Computed values

Ti3ZrSi4 in Pm; r2SCAN; formation energy: -0.82 eV per atom